HSE06+D3(BJ) predicts that Nb₃VSe₁₀ in Pm ((001) plane strained biaxially by +2%) has a computed band gap of 0.5 eV.

DFT (r2SCAN) gives BeCdHgS₃ in Cm a hole effective mass (harmonic mean over directions) of 0.408 m₀, a shear modulus (VRH average) of 25.24 GPa, a Hill Young's modulus EH of 67.45 GPa, a Hill-averaged Poisson ratio of 0.336 and an aggregate compressional wave velocity VP of 4.341 km s⁻¹.

DFT-PBEsol predicts that Zn₃CdSi₄As₆Sb₂ in P1 has a CBM effective mass of 0.07 m₀.

PBEsol+D3(BJ)+SOC predicts that AgCu₇ in P6̄m2 has a N(E) within ~0.2 eV of EF of 0.322 states/eV per atom.